DFT results

| Crystal | Space group | System | Method | Remark | Result |
|---|---|---|---|---|---|
| B1 CdSe | - | Sb_Cd, 1 out of 16 | HSE | - | calculated energy separation between the highest filled and lowest empty states 0.000 eV |
| tetragonal WPtCu | P4/nmm | - | GGA-PBEsol | - | average volume per atom 14.0 Å³ per atom |
| trigonal Ti2CoNi2Si4 | P-3m1 | neutral V_Ni, 36-atom cell, μ_i = μ_i(pure element) | HSE | doubtful: it includes the strain energy of another functional's geometry | defect formation energy 2.13 eV |
| Ru4Cu3Al7 | P4/mmm | - | HSE | - | density of electronic states g(E) within roughly 0.4 eV on either side of the Fermi level 0.222 states/eV per atom; G_H 104.4 GPa; VRH-averaged elastic modulus E 260.7 GPa; stiffness matrix element C11 305.6 GPa; stiffness matrix element C12 126.5 GPa; stiffness matrix element C13 102.7 GPa |
| MoSi2-type Au2Al | I4/mmm | Pd substituting for Al, 1 in 9 | WC | - | density of electronic states g(E) within roughly 0.4 eV on either side of the Fermi level 0.278 states/eV per atom |
| rhombohedral V2Pd2C | R-3m | (10-11)-oriented surface, 9.8 Å thin film | HSE12s | doubtful: it includes the strain energy of another functional's geometry | surface formation energy 1.91 J/m^2 |
| rhombohedral Ti2Pd2Sn | R-3m | (0001)-oriented surface, 14.2 Å thin film | r²SCAN | - | total magnetic moment per atom 0.26 Bohr magnetons per atom |
| cubic Bi5S8 | F-43m | neutral V_Bi (6-fold site), 26-atom cell, Bi-rich growth conditions | r²SCAN | - | defect formation energy 4.12 eV |
| RbKAlF5 | Pmmm | neutral K vacancy, 32-atom cell | r2SCAN+rVV10 | - | cell spin magnetic moment 1 Bohr magnetons; largest local magnetic moment (spin contribution) 0.068 Bohr magnetons |
| Al | - | (10-11) film, ca. 11 Å thick, outermost aluminum exchanged for cobalt | GGA-PBEsol | - | work function Φ 4.51 eV |
| γ-Mg2GeO4 | - | - | RPA@r2SCAN | - | formation energy -2.65 eV atom⁻¹ |
| monoclinic La2NiAgZn | P2_1/m | (001)-oriented surface, 13.8 Å thin film | r²SCAN | - | average nearest-neighbor distance 2.663 Å; geometric slab thickness excluding atomic radii 11.87 Å; separation of the closest pair of atoms 2.400 Å |
| orthorhombic V6Cr5In | Immm | - | GGA-PBEsol | - | density of electronic states g(E) within roughly 0.4 eV on either side of the Fermi level 0.902 states/eV per atom |
| Ti2FeRh5B2 | P4/mbm | - | HSE | - | density of electronic states g(E) within roughly 0.4 eV on either side of the Fermi level 0.271 states/eV per atom; near-E_F spin polarization -31.56 %; largest local magnetic moment (spin contribution) 3.481 Bohr magnetons |
| monoclinic ordered Hf1.5Ti0.5GaSi2 | Cm | - | r²SCAN | - | density of electronic states g(E) within roughly 0.4 eV on either side of the Fermi level 0.423 states/eV per atom; mixing energy relative to Hf2GaSi2 and Ti2GaSi2 in the Immm structure 9.089 meV per atom |
| rhombohedral Ag3TiF7 | R3m | neutral Ar_i, supercell of 33 atoms | RS-DDH | - | calculated width of the largest electronic gap close to E_F 4.337 eV; calculated energy separation between the highest filled and lowest empty states 4.337 eV |
| tetragonal Al2GeS | I-42d | (110)-oriented surface, 3.9 Å thin film | r²SCAN | - | surface formation energy 0.59 J/m^2 |
| MnFeSi | P3m1 | neutral Si-on-Fe antisite (next to 2 Mn and 6 Si), 36-atom cell | GGA-PBEsol | not the ground state | cell spin magnetic moment 14 Bohr magnetons; largest local magnetic moment (spin contribution) 2.230 Bohr magnetons |
| orthorhombic La5PdCu2 | Fmmm | neutral V_Pd, 32-atom cell, μ_i = μ_i(pure element) | r²SCAN | - | defect formation energy 2.18 eV |
| tetragonal La2ScRh4P3 | P-4m2 | neutral Sc_Rh (site 1 of 3), 30-atom cell, μ_i = μ_i(pure element) | r2SCAN+D3(BJ) | - | defect formation energy 0.00 eV |
| tetragonal Sc3ZnAl2 | P4/mmm | (110)-oriented surface, 9.3 Å thin film | N12 | doubtful: it includes the strain energy of another functional's geometry | surface formation energy 1.55 J/m^2 |
| tetragonal MnAu9Ag2 | P4/mmm | neutral H_i, 24-atom cell, μ_i = μ_i(pure element) | vdW-DF-C09 | not the ground state; doubtful: it includes the strain energy of another functional's geometry | defect formation energy 0.77 eV |
| cubic MgZrNi2 | Fm-3m | - | BEEF-vdW | - | density of electronic states g(E) within roughly 0.2 eV on either side of the Fermi level 0.739 states/eV per atom; Fermi-surface average of v_F 4.429 10⁵ m/s |
| tetragonal Ba4AgIn | P4/mmm | Cu_Ag, 1 out of 4 | HSE | - | substitution energy 0.58 eV |
| MoRuNi | - | (010) film, about 8 Å thick, orientation given in the ordered crystal's axes, with cobalt in place of the outermost nickel | GGA-PBEsol | - | density of electronic states g(E) within roughly 0.2 eV on either side of the Fermi level 1.079 states/eV per atom; near-E_F spin polarization -17.94 %; largest local magnetic moment (spin contribution) 1.274 Bohr magnetons |
| C54 TiGe2 | Fddd | (010) surface, 10.7 Å film | r²SCAN | - | density of electronic states g(E) within roughly 0.2 eV on either side of the Fermi level 0.462 states/eV per atom |
| cubic ZrAg2In | Fm-3m | (110)-oriented surface, 4.7 Å thin film | rev-vdW-DF2 | - | density of electronic states g(E) within roughly 0.2 eV on either side of the Fermi level 0.816 states/eV per atom |
| Y2CuAs2 | P63/mmc | La substituting for Y, 1 in 12 | vdW-DF3-opt1 | - | substitution energy 0.15 eV |
| monoclinic Sr2ZrSnO6 | P2_1/c | (010)-oriented surface, 11.5 Å thin film | SG4 | - | calculated E_g^dir 2.788 eV |
| orthorhombic TaVWSi6 | Fmm2 | (100)-oriented surface, 9.1 Å thin film | r²SCAN | - | surface formation energy 2.22 J/m^2 |
| tetragonal VPt12Zn3 | P4/mmm | Ni_Pt (site 2 of 5), 8.33% Ni doping | HSE | - | density of electronic states g(E) within roughly 0.4 eV on either side of the Fermi level 0.504 states/eV per atom |
| B11 TiAg | P4/nmm | Cu_Ag, 1 out of 16 | LDA | - | density of electronic states g(E) within roughly 0.4 eV on either side of the Fermi level 0.609 states/eV per atom |